{"compound": "unsupported (100) nanosheet comprising 2 cationic layers of c-ZrO2 (Fm-3m)", "system": "bare, held to its symmetry", "method": "r2SCAN+rVV10", "remark": "this method missed its lab check; keeps its phase only while its symmetry is held", "cation interlayer relaxation Δd_1,2 vs. bulk (counted from the surface inward, top and bottom averaged) [%]": 0.6}
{"compound": "isolated slab with 3 metal-atom layers built from bulk ferroelectric Pca21 HfO2 in the (011) orientation", "system": "polar axis c, bare, faces named by its polarization as cut", "method": "r2SCAN+rVV10", "remark": "this method missed its lab check; the film left that phase as it relaxed, and what it became depends on the search", "interlayer relaxation between cation layers 1 and 2 relative to the bulk (numbered from the positive polar surface) [%]": -0.6, "interlayer relaxation between cation layers 2 and 3 relative to the bulk (numbered from the positive polar surface) [%]": -12.3}
{"compound": "a free-standing (112) film of 8 cation layers cut from tetragonal (P42/nmc) Hf0.5Zr0.5O2", "system": "indexed on a 3.6 × 3.6 × 5.2 Å cell, Hf and Zr in alternate planes, with 3 NH3 taken up on each face per 37 Å² cell", "method": "r2SCAN+rVV10", "remark": "not checked against measurements; it may have no barrier to the lower form; only metastable", "cation interlayer relaxation Δd_1,2 vs. bulk (counted from the surface inward, top and bottom averaged) [%]": -15.2, "cation interlayer relaxation Δd_2,3 vs. bulk (counted from the surface inward, top and bottom averaged) [%]": 9.0, "cation interlayer relaxation Δd_3,4 vs. bulk (counted from the surface inward, top and bottom averaged) [%]": -2.9, "cation interlayer relaxation Δd_4,5 vs. bulk (counted from the surface inward, top and bottom averaged) [%]": 2.1}